Calculated properties

optB86b-vdW gives parallel-stacked bilayer MoS₂ in AbA BcB registry (stacking listed bottom to top, anions in uppercase) (remark: not checked against measurements; sensitive to the choice of valence shells) an interlayer distance between facing atomic planes of 3.041 Å.
rev-vdW-DF2 predicts that a bilayer van der Waals heterostructure of PtS₂ on H-MoTe₂ in the antiparallel AbA BaC configuration (stacking order: bottom → top, anions: uppercase, in-plane lattices: strained to match) (remark: not checked against measurements; sensitive to the choice of valence shells) has an interlayer distance between facing atomic planes of 3.153 Å.
optB86b-vdW gives a WSSe monolayer stacked on a MoSe₂ monolayer in the AbA BaB configuration with its S-W-Se planes running upward (stacking order: bottom → top, anions: uppercase, in-plane lattices: strained to match) (remark: not checked against measurements; sensitive to the choice of valence shells) an interlayer distance between facing atomic planes of 3.124 Å.
optB86b-vdW predicts that a parallel bilayer of WS2 in AbA BcB stacking (under a vertical pressure of 0.5 GPa, sites lettered from the bottom, anions in capitals) (remark: not checked against measurements; sensitive to the choice of valence shells) has an interlayer distance between facing atomic planes of 3.006 Å.
r²SCAN+rVV10 gives a bilayer of MoSSe (S-Mo-Se from the bottom) on MoSSe (Se-Mo-S from the bottom) in AbA BaB stacking (stacking listed bottom to top, anions in uppercase) (remark: not checked against measurements) an interlayer distance between facing atomic planes of 3.108 Å, an interlayer shear phonon frequency with the layers treated as rigid of 18.0 cm⁻¹ and an ω_LBM (rigid layers) of 33.6 cm⁻¹.
optB86b-vdW predicts that a Janus H-MoSTe monolayer (Te-Mo-S, S facing up) on a single MoSe₂ layer in AbA BaB registry (stacking order: bottom → top, anions: uppercase, in-plane lattices: strained to match) (remark: not checked against measurements; sensitive to the choice of valence shells) has an interlayer distance between facing atomic planes of 3.316 Å.
optB86b-vdW gives a vdW heterobilayer (top layer PtS₂, bottom layer GaS, parallel alignment, AbbA BcA stacking) (stacking order: bottom → top, anions: uppercase, in-plane lattices: strained to match) (remark: not checked against measurements; sensitive to the choice of valence shells) an interlayer distance between facing atomic planes of 2.969 Å.
LDA predicts that monolayer SnSe₂ on monolayer GaSe in antiparallel AbbA BaC stacking (stacking order: bottom → top, anions: uppercase, in-plane lattices: strained to match) (remark: not checked against measurements) has an interlayer distance between facing atomic planes of 3.009 Å, a potential step (top vacuum minus bottom vacuum) of -104.7 mV, an interlayer shear phonon frequency with the layers treated as rigid of 14.7 cm⁻¹ and an ω_LBM (rigid layers) of 27.3 cm⁻¹.